{"formula": "HfN", "sg": "Fm-3m, cubic", "case": "substitutional Au on the N site, Δμi ≤ 0 and vacancy E_f ≥ 0 as the only bounds on the rich limits, no limits from other compounds", "xc": "RPBE on r2SCAN geometries", "remark": "not checked against measurements", "Au impurity formation energy in the Hf-rich limit, referenced to bulk Au [eV]": 4.47, "Au impurity formation energy in the N-rich limit, referenced to bulk Au [eV]": 5.24}